Crystal & Symmetry & Case & Method & Remark & Result \\
\hline
SiGeO4 & I41/a & - & r2SCAN+D3(BJ) & - & volume 10.9 Å³ per atom \\
tetragonal Cd$_{3}$Hg$_{2}$Se$_{5}$ & I-4m2, No. 119 & uniaxial ε_[100] = +2%, ε$_{⊥}$ = 0 & DFT-LDA & - & energy relative to the unstrained cell 2.783 meV/atom; uniaxial stress, positive in tension 1.605 GPa \\
Ca2IrNi & R3m & on the lattice of Sr2IrNi & rVV10 & - & density of states within about 0.2 eV of the Fermi level 1.058 states/eV per atom; mean Fermi velocity 2.182 10⁵ m/s \\
Cu4AlSn & F-43m & - & SCAN & doubtful & density of states within about 0.2 eV of the Fermi level 0.264 states/eV per atom \\